Formula & Space group & Theory & Remark & Formation energy referenced to the Fd$\bar{3}$m phases of In$_{2}$Ir$_{2}$O$_{7}$ and Fe$_{2}$Ir$_{2}$O$_{7}$ [meV atom⁻¹] \\
\hline
In$_{3}$FeIr$_{4}$O$_{14}$ & R$\bar{3}$m, No. 166 & r²SCAN & doubtful: the cell and its end members may not have kept one structure & -6.327 \\
InFe$_{3}$Ir$_{4}$O$_{14}$ & R$\bar{3}$m, No. 166 & r²SCAN & not the ground state; doubtful: the cell and its end members may not have kept one structure & -3.237 \\